First-principles data

Crystal  Symmetry  System  Theory  Remark  Result
SnGeSSe  Pm  +3% biaxial strain in the (001) plane  GLLB-SC  -  orientationally averaged effective hole mass (harmonic average) 0.524 m0
W2Se3Te  P3m1  -2% uniaxial strain along [11-20]  rev-vdW-DF2  -  average volume per atom 21.5 Å^3/atom
In₂B₄N₃P₃  P3m1  -  rev-vdW-DF2  -  cell length a 2.949 Å
GeZn2O3  P3m1  -  PBE  doubtful  electron band mass 0.29 m0
PdMnS₂  Pmm2  -  PBEsol  not the ground state  E_f -0.35 eV per atom
cubic strontium hafnium oxide  Pm3̄m  -  r2SCAN  without LO-TO splitting  highest-frequency Γ mode without LO–TO splitting 594 cm⁻¹
ordered RbAuI₂.₅Cl₀.₅  Cm  -3% equibiaxial strain in (100), other strain components zero  PET-OMat-S (machine-learned potential)  -  strain energy per atom 6.874 meV per atom; average in-plane stress (σxx + σyy)/2 (tensile > 0) -0.967 GPa
CrTiNbN₃  P3̄m1  +3.6% uniaxial strain parallel to [0001]  rSCAN  -  electronic density of states near the Fermi level (within about 0.4 eV) 0.405 states/eV per atom; spin polarization near the Fermi level 4.55 %; maximum spin magnetic moment on a single atom 2.614 μB